Calculated properties

Formula	System	Method	Remark	Result
transition state for diffusion of H into the Al-terminated γ-TiAl(110) surface	indices of the four-atom cell, the most weakly bound atom of an adsorbed layer of 10.2 H atoms/nm² (7 per cell), with the others left on the surface, between its most stable site on the surface and that up to 2.15 Å deep	rev-vdW-DF2	rough, as the saddle is mainly a motion of other atoms	wavenumber ν̃ of the lower of two localised H modes across the path in a static lattice 1357 1/cm; higher frequency of the two H modes orthogonal to the reaction coordinate in a rigid host 1510 1/cm
subsurface interstitial H under the TiN(100) surface	the most weakly bound atom of an adsorbed layer of 9.8 H atoms/nm² (7 per cell), with the others left on the surface, most stable site 2.15 to 4.3 Å deep	rev-vdW-DF2	-	lowest of the three vibrational frequencies of H (host atoms fixed) 1233 1/cm; middle of the three vibrational frequencies of H (host atoms fixed) 1279 1/cm; highest of the three vibrational frequencies of H (host atoms fixed) 1383 1/cm